Calculated properties

formula	space group	system	method	maximum principal long-wavelength index of refraction	single-oscillator energy E0 [eV]
Ti3Sn2O10	Cmm2, orthorhombic	-	r2SCAN with the gap of HSE06, with independent particles	2.31	7.4
BaCaGe	Pnma	-	r2SCAN with the gap of HSE06, with independent particles	3.76	1.7
Sr3MgTa2O9	P-3m1, trigonal	-	r2SCAN with the gap of HSE06, with independent particles	1.98	9.6
NaTaN2	R-3m, rhombohedral	-	r2SCAN with the gap of HSE06, with independent particles	2.89	5.0
SrGaTaO5	C2/c	-	r2SCAN with the gap of HSE06, with independent particles	1.92	9.3
defect chalcopyrite CdIn2Te4	-	-	r2SCAN+rVV10 with the gap of HSE06, with independent particles	2.90	4.0
orthorhombic Y2W3O12	-	-	r2SCAN with the gap of HSE06, with independent particles	1.69	9.8
InSe	R3m	-	r2SCAN with the gap of HSE06, with independent particles	2.93	3.4
Zn2TaN3	Cmc21, orthorhombic	-	r2SCAN with the gap of HSE06, with independent particles	2.49	7.2
In4Sb2S9	P-3c1, trigonal	-	r2SCAN with the gap of HSE06, with independent particles	3.14	3.6
Cd2GeTe4	I-4, tetragonal	-	r2SCAN+rVV10 with the gap of HSE06, with independent particles	3.10	3.5
Ag2ZnIn2S5	C2221	gap: own	r2SCAN, with independent particles	2.58	3.7
MgCdGe2As4	I-4, tetragonal	-	r2SCAN+rVV10 with the gap of HSE06, with independent particles	3.36	3.2
Al2SnTe	I-42d, tetragonal	-	r2SCAN+rVV10 with the gap of HSE06, with independent particles	3.32	3.5
Li4Ca3Ge2N6	C2/m, monoclinic	-	r2SCAN with the gap of HSE06, with independent particles	2.19	7.5